compound  symmetry  case  theory  remark  result
ordered Sn$_{0.5}$Ge$_{0.5}$Se$_{0.75}$Te$_{0.25}$  Pm  -  rev-vdW-DF2  -  CBM effective mass 0.33 m_0
Au$_2$Eu$_5$Sb  I4/mcm  -  PBE+U  -  maximum spin magnetic moment on a single atom 6.810 Bohr magnetons
In2AsSb  P-4m2  -  PBE+D3(BJ)  doubtful  stiffness matrix element C44 26.67 GPa; VRH Poisson's ratio 0.316; Vickers hardness predicted by an empirical model 2.961 GPa; polycrystalline P-wave velocity 3.627 km/s; transverse acoustic velocity v$_T$ in polycrystalline form 1.881 km/s; Debye temperature from elastic constants 197.6 K
Sn$_2$PbBaO$_6$  P4/mmm  -  mBJ  doubtful  hole effective mass (harmonic mean over directions) 1.596 m_0
Ba2Bi2O5  P21/c  -  GGA-PBE  -  CBM effective mass 0.67 m_0
Ge$_6$SSe$_2$Te$_3$  C2/m  pressure: 1.5 GPa  mBJ  -  calculated energy band gap 0.40 eV
VTiTa$_2$B$_4$  P2/m  -  GGA-PBEsol  -  ρ$_{calc}$ 9.360 g cm⁻³; average nearest-neighbor distance 2.209 Å; a-axis lattice constant 5.444 Å; b-axis lattice constant 3.173 Å; unit cell dimension c 5.494 Å; angle between the a and c axes of the conventional cell 109.6 deg
Al$_2$GaAsSb$_2$  Imm2  pressure: 1.5 GPa  r²SCAN  -  lowest ω$_{opt}$(Γ) (< 0 if imaginary) 67.89 1/cm